| formula | symmetry | case | method | remark | defect–dislocation interaction energy, attraction counted as positive, Fermi energy 0.09 eV above the valence band edge [eV] | defect–dislocation interaction energy, attraction counted as positive, Fermi energy 0.97 eV above the valence band edge [eV] |
|---|---|---|---|---|---|---|
| cubic silicon (Si) | Fd-3m, no. 227 | Ti substituting for Si at the 90° Shockley partial, Burgers vector 1/6⟨112⟩, line along ⟨110⟩, glide plane (111), core structure: glide set, with the double-period reconstruction, one defect per 15.4 Å of line | HSE06 on r²SCAN geometries | the same calculation in r2SCAN missed its lab check | 1.00 | 1.22 |